First-principles data

1. W [Im-3m], Ag diffusion by exchange with a vacancy, W-site substitutional–vacancy pair, vacancy also on the W site: PBEsol on r2SCAN geometries (remark: not checked against measurements) migration barrier (in all three dimensions) 1.81 eV, top of the highest hop in which the guest moves (above the lowest guest-vacancy pair) 0.61 eV, solute-vacancy binding energy (positive if they attract) 0.59 eV
2. a 4-atom Ru cluster on Pt(111), lowest flat-lying form: r2SCAN+rVV10 shortest Ru-Ru distance within the cluster 2.29 Å, shortest distance to a surface Pt atom 2.50 Å, net Bader charge on the cluster 1.05 e, net Hirshfeld spin moment on the cluster 3.5 μB, adhesion energy against the free cluster frozen in this shape (positive if bound) 10.78 eV
3. In-Ga-O in the amorphous phase (In:Ga at. ratio 2:1), In atom (bonded to 4 O at 2.04 to 2.07 Å), quenched structure 1, no defects: r2SCAN (remark: such values missed their lab check, which had only other elements; a learned potential made the glass; the sign means little, as η is near 1) quadrupole coupling C_Q of ¹¹⁵In 105 MHz, field-gradient asymmetry η 0.97
4. Mg-Si codoped zincblende GaN with 8.33% and 8.33% of the cations replaced, respectively, fully relaxed, single Ga40Mg4Si4N48 SQS: r2SCAN+rVV10 (remark: not checked against measurements) energy relative to the wurtzite phase -7.7 meV per formula unit
5. the aqueous cleavage of the Si-Si bond of SiH2(OH)-Si(SiH3)2GeH3 (a cluster model of SiGe) by HF, 3 further explicit waters, etchant at 1 mol/L, associative path: ωB97M-V/SMD//B3LYP-D4 (remark: this method missed its lab check) electronic energy of the product complex relative to the separated reactants -139.5 kJ/mol
6. F-43m SiGe containing 7.3×10²⁰ cm⁻³ of Al_Si defects (3.12% of Si sites), neutral dopants arranged periodically in an ordered alloy, fixed undoped r2SCAN cell, without spin-orbit interaction: r2SCAN (remark: not checked against measurements) Fermi level below the valence band edge (undoped host with as many holes in rigid bands) 0.296 eV, density of states at the Fermi level (undoped host with as many holes in rigid bands) 4e+21 per eV per cm³
7. bare TiN(100) slab, MoF6 adsorbed on a full inhibitor layer of bis(dimethylamino)dimethylsilane (bound by SiMe2(NMe2)2 → SiC4H12N* + C2H6N*; 1.1 per nm²), 1.78 nm² supercell: rev-vdW-DF2//r2SCAN+rVV10 (remark: not checked against measurements; its electronic state is in doubt) molecular adsorption energy (negative if bound) -4.11 eV
8. clean Cu(111) surface, bis(ethylcyclopentadienyl)ruthenium adsorbed on a full inhibitor layer of hexafluoroacetylacetone (enol) (bound by Hhfac → C5HO2F6* + ½ H2; 2.7 per nm²), less one molecule per cell,, cell footprint 1.48 nm², gas pressure set to 10 Pa: transition-state theory on r2SCAN+rVV10 (remark: not checked against measurements; the inhibitors move aside, over an unknown barrier; with estimated vibrations) log10 of the equilibrium fractional coverage by the intact molecule, ignoring reactions (250 °C) -1.4
9. wurtzite AlN [P63mc], Si-for-N substitution, charge +1, spin 1, about Cs symmetry, nucleus: N with 4 Al at 1.87 to 1.91 Å, 3.14 Å from the atom with the most spin, mean of 2 alike: r2SCAN on HSE06 geometries (remark: in a test radical the isotropic part was over 25% off the all-electron value) isotropic ¹⁴N hyperfine coupling a 7.32 MHz, axial ¹⁴N hyperfine coupling b (A∥ = a + 2b) 2.14 MHz
10. the reaction Rh(EtCp)(chd)* → Rh(EtCp)* + chd* on Rh(211), chd: 1,3-cyclohexadiene: RPBE//rev-vdW-DF2 (remark: this method puts whole depositions too far uphill) reaction energy (each species adsorbed separately) -2.20 eV
11. an extra Na atom in amorphous Ta3N5, charge +1, mean over cells' lowest sites: r2SCAN (remark: a learned potential made the glass) Bader charge of Na 0.88 e, net spin moment 0 μB
12. non-crystalline In–Ga–Zn oxide with [In]:[Ga]:[Zn] = 3:1:2, O atom (bonded to 3 In and 1 Ga; 3.73 Å from the defect) at interstitial H (charge -1; as H on metal; nearest metals Ga at 1.6 Å, In at 2.2 Å, Zn at 3.2 Å, Zn at 3.3 Å and Zn at 3.3 Å): HSE06 on r2SCAN geometries (remark: such values missed their lab check; a learned potential made the glass; usually not the lowest form at this charge) quadrupole coupling C_Q of ¹⁷O 3.85 MHz
13. In-doped monoclinic ZrO2 (P21/c) with In on 6.25% of cation sites and charge-compensating vacancies on 1.56% of O sites, εxx = εyy = 0% referred to the polar phase's (001) plane, this phase's own lowest-energy orientation, one SQS realization, Zr30In2O63: LDA (remark: not checked against measurements) mean static permittivity (at fixed strain) 19.1, static permittivity normal to the film (at fixed strain, with its long axis along the film's normal and its twofold axis in the film's plane) 16.0, mean optical permittivity 5.26, lowest principal static permittivity (at fixed strain) 15.7, middle principal static permittivity (at fixed strain) 20.3, highest principal static permittivity (at fixed strain) 21.3
14. Hf0.5Zr0.5O2:Ti (25 cat%) in the monoclinic P21/c phase, fully relaxed, single Hf12Zr12Ti8O64 SQS: r2SCAN+rVV10 mean Born effective charge of Ti 5.13 e, mean Born effective charge of Hf 5.29 e, mean Born effective charge of Zr 5.36 e, mean Born effective charge of O -2.64 e
15. a-In-Ga-O (In:Ga = 1:5) containing an H_i defect, 180-atom cell, configuration 4: HISS (remark: a learned potential made the glass; not checked against measurements) transition level below conduction band (+1/-1, between each charge's most stable site, counting only the hydride at -1) 0.09 eV, transition level below conduction band (+1/-1, between each charge's most stable site) 0.14 eV
16. *MoO2Br → *MoO2 + *Br over Mo(111): r2SCAN+rVV10//rev-vdW-DF2 (remark: this method puts whole depositions too far uphill) reaction energy (each species adsorbed separately) -0.22 eV
17. bare Mo(110) versus amorphous SiO2 with 4.1 OH per nm², initial uptake of MoCl5 after the inhibitor N,N-dimethylaniline (100 Pa; a full layer wherever it stays), precursor at 10 Pa: transition-state theory on optB88-vdW//r2SCAN+rVV10 (no better than guessing on published processes) (remark: r2SCAN+rVV10 missed its lab check on sticking probabilities; first steps on ideal surfaces, not a film's selectivity; one patch of a glass that a learned potential made; the slab has a lower form; this approach missed its lab check on selectivity; uptake on Mo(110) may be too high; uptake on SiO2 may be too low) log10 of the uptake rate on Mo(110) over that on SiO2 (250 °C) 0.0, log10 of the uptake rate on Mo(110) over that on SiO2 (400 °C) 0.4
18. a-InGaZnO4 with 6.9 OH/nm², reaction O-SiH2I* + H2O → O-SiH2(OH)* + HI (co-reactant's ligand exchange; following O-H* + SiH2I2 → O-SiH2I* + HI; the grafted Si is bonded to one O of the surface), 1.16 nm² surface cell: transition-state theory on ωB97M-V//r2SCAN+rVV10 (remark: r2SCAN+rVV10 missed its lab check on barriers; a higher saddle may lie on the way; a lower path may exist; one patch of a glass that a learned potential made; the products lie above the transition state) log10 of the rate constant of crossing the barrier in s⁻¹ (from an intermediate, 400 °C) 6.8
19. barium copper arsenide BaCu4As2 [R-3m], crystal structure from r2SCAN: r2SCAN + Boltzmann transport with a constant mean free path (remark: this method missed its lab check) apparent carrier density from the size of the mean Hall coefficient at 295 K 1.27 ×10²² cm⁻³, Hall mobility at 295 K per nm of mean free path 1.49 cm²/(V s)
20. Si(110) with an overlayer of SiO2, Si vacancy (charge -1; spin moment 1 μB; 6.7 Å into the Si from the interface; nearest its centre are Si at 1.9 Å, Si at 1.9 Å and Si at 2.1 Å) in a stack: PBEsol on HSE06 geometries (remark: atoms' shifts narrowly missed their lab check; one small model of the interface) initial-state Si 2p binding-energy shift caused by the defect (mean over 2 atoms 1.9 Å from the defect's centre) 0.29 eV, initial-state Si 2p binding-energy shift caused by the defect (one atom 2.1 Å from the defect's centre) -0.64 eV, initial-state Si 2p binding-energy shift caused by the defect (one atom 2.2 Å from the defect's centre) -0.42 eV, initial-state Si 2p binding-energy shift caused by the defect (one atom 3.4 Å from the defect's centre) -0.07 eV, initial-state Si 2p binding-energy shift caused by the defect (one atom 3.5 Å from the defect's centre) 0.06 eV, initial-state Si 2p binding-energy shift caused by the defect (mean over 2 atoms 3.8 Å from the defect's centre, the 3rd highest in value of 3 sorts there) -0.43 eV
21. α-cristobalite SiO2(101) with 4.9 single silanols per nm², etch step (*CH2)(*O)2SiF + H2O(g) → (*CH2)(*O)SiF(OH) + *OH (H2O breaking the Si-O back bond; CH2 in place of one of the site's O neighbours), 1.63 nm² cell: HSE06-D3(BJ)//r2SCAN+rVV10 computed gap of the thin slab with its surface states (before the step) 7.75 eV, highest occupied level of the slab (before the step, relative to vacuum) -9.10 eV, lowest unoccupied level of the slab (before the step, relative to vacuum) -1.35 eV, computed gap of the thin slab with its surface states (at the transition state) 7.06 eV, computed gap of the thin slab with its surface states (with the products adsorbed) 7.53 eV
22. isolated system of one neutral lithium atom and one neutral magnesium atom, lowest-energy state found, zero impact parameter, as a function of c.m. collision energy: scalar-relativistic r2SCAN (remark: not checked against measurements) distance of closest approach (at 1 eV) 2.056 Å, distance of closest approach (at 3 eV) 1.646 Å, distance of closest approach (at 10 eV) 1.149 Å, distance of closest approach (at 30 eV) 0.826 Å, distance of closest approach (at 100 eV) 0.569 Å, distance of closest approach (at 300 eV) 0.3554 Å
23. an O vacancy with added N near the interface of amorphous SiO2 on amorphous InGaZnO4 (model 2), 0.4 Å into the amorphous SiO2 from interface 1: TASK (remark: one site in one model; the same calculation in HSE06 missed its lab check) transition level above valence band of amorphous InGaZnO4 (0/-1) 0.51 eV
24. tetragonal (P42/nmc) HfO2 with Y on 3.12% of the cation sites and Ta on 3.12% of the cation sites, stress-free, one quasi-random Hf30YTaO64 cell: r2SCAN (remark: not checked against measurements; the tetragonal cell is distorted, and is tetragonal only on average; the cell is held, and may deform if free) mean optical permittivity 4.72
25. Mo at the Rh(111)/TiN(111) coincidence interface with Ti-terminated TiN, on the highest-compression Rh site, 1 solute per 1.00 nm², 16:13 surface-cell ratio, 13.9° in-plane rotation, TiN under -0.4% and -0.4% strain: r2SCAN (remark: not checked against measurements; an idealized interface, with no sites tried inside the TiN) segregation energy from a substitutional site in bulk Rh (negative if bound) 0.28 eV
26. intermediate of the GeH(SiH3)F-SiH3 + HF reaction (SiGe cluster model, Ge–Si cleavage, in water), 3 further explicit waters, etchant at 1 mol/L, associative path; at this point: adduct: B3LYP-D4/C-PCM Ge-Si distance (bond to the leaving group) 2.391 Å
27. W-doped β-Ga2O3 (C2/m, 4.17% of Ga sites substituted, 1.6×10²¹ cm⁻³), periodically repeated neutral dopants, site with 6 O neighbors and point symmetry m, r2SCAN lattice constants of the pristine host, no SOC: TASK on r2SCAN geometries (remark: not checked against measurements) dopant scattering potential for electrons (rms matrix element times cell volume, between states 0.67 Å⁻¹ apart and 1.21 eV from the band edge) 52 eV Å³
28. gaseous AlBr3(CO), name: tribromo(carbonyl)aluminium: ωB97X-D3(BJ) Hirshfeld charge on the Al atom 0.35 e, Hirshfeld charge on each Br atom -0.18 e, Hirshfeld charge on the carbonyl ligand 0.21 e
29. fivefold site on the (01-12) surface of GaF3, reaction Ga* + 3 F* + 2 pyridine(g) → Ga vacancy + GaF3(py)2(g) (py = pyridine) at a top Ga atom (originally bonded to 5 F), 2.01 nm² surface cell: rev-vdW-DF2//r2SCAN+rVV10 (remark: not checked against measurements) overall reaction energy per atom removed 1.28 eV
30. solution-phase equilibrium C3H3N2⁻ + [Hg(H2O)6]²⁺ ⇌ [Hg(C3H4N2)(OH)(H2O)2]⁺ + 3 H2O (solvent: water), ligand, in any protonation state: pyrazole: PBE0-D3(BJ)/SMD//B3LYP-D4 with 12 explicit outer waters (remark: the same calculation in ωB97M-V/SMD missed its lab check; the method's mean absolute error on like measurements is 2.2 log units; a structure keeps a stray imaginary mode) log10 of the binding constant at 25 °C 17.0
31. intermetallic RuAl [Pm-3m], (110) APB, shift vector 1/2[1-11], laterally offset from the ideal fault structure: LDA on r2SCAN geometries (remark: the same calculation in r2SCAN missed its lab check) fault energy 619 mJ/m²
32. clean (110) surface of NiAl, C atom (bonded to H, C and S, and to Al of the surface; one of 2 alike) of intact adsorbed thiophene, adsorbed at a surface density of 1.08 × 10¹⁴ per cm²: r2SCAN ΔSCF on r2SCAN+rVV10 geometries (remark: not checked against measurements) core-level C 1s binding-energy shift (relative to C bonded to H, C and S in gaseous thiophene, after adding the adsorbate-free surface's work function) -2.04 eV, initial-state part of the C 1s shift (relative to C bonded to H, C and S in gaseous thiophene, after adding the adsorbate-free surface's work function) 0.72 eV, final-state (screening) part of the C 1s shift (relative to C bonded to H, C and S in gaseous thiophene, after adding the adsorbate-free surface's work function) -2.76 eV